DFT-PBEsol gives CuSn2ZnO4 (P4mm) a density of states within about 0.2 eV of the Fermi energy of 0.417 states/eV per atom and a maximum local spin moment of 0.000 μB.

DFT-PBE gives LuNi2B2C (I4/mmm) (+0.5% biaxial strain in the (110) plane) a density of states within about 0.2 eV of the Fermi energy of 0.500 states/eV per atom, an energy relative to the unstrained structure of 0.635 meV per atom and a half-trace of the in-plane stress tensor (compression negative) of 1.952 GPa.

r²SCAN+rVV10 predicts that RuCo3GeSi3 (R3) has a density of states within about 0.2 eV of the Fermi energy of 0.413 states/eV per atom, a near-E_F spin polarization of -55.62 % and a maximum local spin moment of 0.452 μB.

rev-vdW-DF2 gives Sn2MoS2Se4 (P-3m1) (3 GPa) (remark: doubtful) a density of states within about 0.2 eV of the Fermi energy of 0.214 states/eV per atom.

optB88-vdW predicts that Ni2In-type InCu2 has a density of states within about 0.2 eV of the Fermi energy of 0.209 states/eV per atom.

DFT-r2SCAN predicts that half-Heusler MgNiBi (F-43m) has a density of states within about 0.2 eV of the Fermi energy of 0.475 states/eV per atom and an average electron speed at the Fermi level of 6.923 10⁵ m/s.

LAK gives Ge5Si2C3 (Cm) (12 GPa) a density of states within about 0.2 eV of the Fermi energy of 0.206 states/eV per atom.

DFT-PBE gives In (Im-3m) (-2% uniaxial strain along [111]) a density of states within about 0.2 eV of the Fermi energy of 0.472 states/eV per atom, an average electron speed at the Fermi level of 14.51 10⁵ m/s, an energy relative to the unstrained structure of 0.877 meV per atom and an applied uniaxial stress (σ > 0 for tension) of -0.448 GPa.

DFT (LDA) predicts that CuPt-ordered Ga2AsSb (in the Al2AsSb lattice) (remark: doubtful) has a density of states within about 0.2 eV of the Fermi energy of 0.024 states/eV per atom.

SCAN predicts that MoTaS2Se2 (P3m1) (3 GPa) has a density of states within about 0.2 eV of the Fermi energy of 0.424 states/eV per atom.

DFT-PBE predicts that B2 YAu (Pm-3m) has a density of states within about 0.2 eV of the Fermi energy of 0.604 states/eV per atom, an average electron speed at the Fermi level of 6.057 10⁵ m/s, a Drude plasma energy ħω_p averaged over directions of 5.217 eV and a product of resistivity and electron mean free path, averaged over directions of 12.44 10⁻¹⁶ Ω m².

DFT-PBE predicts that Ni4Fe3Mn (I4/mmm) (uniaxially strained by +1% along [001]) has a density of states within about 0.2 eV of the Fermi energy of 0.936 states/eV per atom, a near-E_F spin polarization of -22.15 %, a maximum local spin moment of 2.930 μB, an energy relative to the unstrained structure of 0.672 meV per atom and an applied uniaxial stress (σ > 0 for tension) of 1.206 GPa.

DFT-PBE predicts that NiCoSrBaO5 (Pmmm) (4 GPa) has a density of states within about 0.2 eV of the Fermi energy of 0.760 states/eV per atom, a near-E_F spin polarization of -87.66 % and a maximum local spin moment of 2.294 μB.

r²SCAN+rVV10 predicts that TlAuH4 (Cmmm) has a density of states within about 0.2 eV of the Fermi energy of 0.078 states/eV per atom.

DFT (LDA) predicts that Ti2GaAl (P4/mmm) (+2.25% biaxial strain in the (001) plane, other dimensions held) has a density of states within about 0.2 eV of the Fermi energy of 0.792 states/eV per atom, an energy relative to the unstrained structure of 13.75 meV per atom and a half-trace of the in-plane stress tensor (compression negative) of 6.111 GPa.

r²SCAN+rVV10 predicts that NbTaSe3Te (P3m1) has a density of states within about 0.2 eV of the Fermi energy of 0.902 states/eV per atom.